DFT results

HSE06+D3(BJ) gives C₁₄H₁₂N₂Te₄ (P-1) (at 2 GPa) a density of states within about 0.4 eV of the Fermi energy of 0.064 states/eV per atom.